{"formula": "vanadium trialuminide (Al3V)", "sg": "I4/mmm", "case": "D0_22 structure, 0.2 at.% excess V", "xc": "RPBE + dilute-defect thermodynamics", "remark": "the same calculation in r2SCAN missed its lab check on diffusion in compounds; a lower path may exist", "effective activation energy at 300 °C of diffusion by the V interstitial, formation plus migration (in the basal plane) [eV]": 4.78}
{"formula": "VSi2", "sg": "P6222", "case": "0.2 at.% excess V", "xc": "r2SCAN + dilute-defect thermodynamics", "remark": "this method missed its lab check on diffusion in compounds; a lower path may exist", "effective activation energy at 300 °C of diffusion by the V interstitial, formation plus migration (in the basal plane) [eV]": 5.70}